First-principles data

| formula | symmetry | method | result |
|---|---|---|---|
| barium cobalt gold phosphide (BaCoAuP) | P4/nmm, no. 129 | DFT-r2SCAN | formation energy per atom -0.8 eV/atom |
| Rb2SnBi intermetallic | Pbcm, no. 57 | r²SCAN+rVV10 | Fermi-level density of states 0.20 per eV per atom |
| PrB3O6 | C2/c | DFT-r2SCAN | average volume of praseodymium atoms by Bader partitioning 16.1 Å^3; average volume of boron atoms by Bader partitioning 1.4 Å^3; average volume of oxygen atoms by Bader partitioning 13.8 Å^3 |
| Y6Fe2Ga intermetallic | Immm, no. 71 | DFT-r2SCAN | gallium 4p occupation number per atom 2.6; occupied Ga 4p band center relative to the Fermi level -1.57 eV |
| Nb6Mo5Fe intermetallic | Immm, no. 71 | DFT-r2SCAN | G 76.5 GPa; E 204 GPa; Poisson's ratio (μ) 0.34; theoretical density 9.23 g/cm3; bulk modulus under hydrostatic loading 209 GPa; universal anisotropy index A^U 0.69 |
| LaTa4N6 | Cmcm | DFT-r2SCAN | lanthanum 5d density of states at the Fermi energy per eV per lanthanum atom 0.038; lanthanum 4f density of states at the Fermi energy per eV per lanthanum atom 0.027; tantalum 5d density of states at the Fermi energy per eV per tantalum atom 0.39; nitrogen 2p density of states at the Fermi energy per eV per nitrogen atom 0.058 |
| rubidium nickel rhodium sulfide (RbNiRhS3) | P21/m, no. 11 | DFT-r2SCAN | average volume of rubidium atoms by Bader partitioning 26.9 Å^3; average volume of nickel atoms by Bader partitioning 11.1 Å^3; average volume of rhodium atoms by Bader partitioning 14.1 Å^3; average volume of sulfur atoms by Bader partitioning 24.5 Å^3 |
| Ba2RhGa2 | C2/m | DFT-r2SCAN | average volume of barium atoms by Bader partitioning 30.6 Å^3; average volume of rhodium atoms by Bader partitioning 26.9 Å^3; average volume of gallium atoms by Bader partitioning 28.0 Å^3 |
| Ti6ON2 | P-31m, no. 162 | DFT-r2SCAN | titanium 3d density of states at the Fermi energy per eV per titanium atom 0.88; oxygen 2p density of states at the Fermi energy per eV per oxygen atom 0.060; nitrogen 2p density of states at the Fermi energy per eV per nitrogen atom 0.092 |
| Ca2NiPt3Ge4 | P-4m2 | DFT-r2SCAN | average Bader charge of Ca 1.45 e; average Bader charge of Ni -0.15 e; average Bader charge of Pt -1.23 e; average Bader charge of Ge 0.24 e |
| MgCo2Ge2 | I4/mmm | DFT-r2SCAN | imaginary part of the interband dielectric function at 0.5 eV 35; imaginary part of the interband dielectric function at 0.75 eV 24; imaginary part of the interband dielectric function at 1 eV 20; imaginary part of the interband dielectric function at 1.25 eV 28; imaginary part of the interband dielectric function at 1.5 eV 32; imaginary part of the interband dielectric function at 2 eV 11 |
| Hf3Zr3VBi2 intermetallic | P-62m, no. 189 | DFT-r2SCAN | formation energy per atom -0.2 eV/atom |
| SrTiH5 | Pnma | DFT-r2SCAN | G 30.1 GPa; E 74.6 GPa; Poisson's ratio (μ) 0.24; theoretical density 3.13 g/cm3; bulk modulus under hydrostatic loading 47.1 GPa; universal anisotropy index A^U 0.21 |
| Zr6CI14 | Cmce, no. 64 | r²SCAN+rVV10 | calculated band-gap energy 0.9 eV |
| potassium lanthanum bismuth oxide (K2LaBiO4) | P2/m, no. 10 | r²SCAN shifted to the HSE06 gap | long-wavelength index of refraction 2.06; ε_∞ 4.26; index of refraction at 589 nm 2.14; long-wavelength refractive-index anisotropy 0.146; refractive-index anisotropy at 589 nm 0.162; constringence 19 |
| BaMgAgAs2 | I-4m2 | DFT-r2SCAN | formation energy per atom -0.8 eV/atom |